Calculated properties

1. LaPdIn(10-10) surface (space group P-62m), film 19.7 angstroms in thickness: r2SCAN meta-GGA specific surface energy 1.12 J m⁻²
2. CaTi2Ir3(101) surface (space group P4/mmm), film 8.7 angstroms in thickness: DFT (PBEsol) specific surface energy 2.32 J m⁻²
3. MnFe4Ni5 (space group P4/m), (110) surface, 3.9 Å film: DFT (PBEsol) specific surface energy 2.89 J m⁻²
4. TiMo3(010) surface (space group Cmmm), film 9.0 angstroms in thickness: r2SCAN meta-GGA specific surface energy 2.73 J m⁻²